Computed values

r2SCAN+rVV10 run on CdTe, Nb-for-Cd substitution (Nb_Cd) finished: niobium Bader net charge at a total defect charge of +2 = 1.35 e, niobium Bader net charge at a total defect charge of +1 = 1.23 e, niobium Bader net charge at a total defect charge of 0 = 1.05 e
r2SCAN+rVV10 run on tetragonal ordered Mg0.5Zn0.5Se (space group #115), Nb-for-Mg substitution (Nb_Mg), an ordered alloy finished: niobium Bader net charge at a total defect charge of +3 = 1.80 e, niobium Bader net charge at a total defect charge of +2 = 1.65 e, niobium Bader net charge at a total defect charge of +1 = 1.46 e, niobium Bader net charge at a total defect charge of 0 = 1.20 e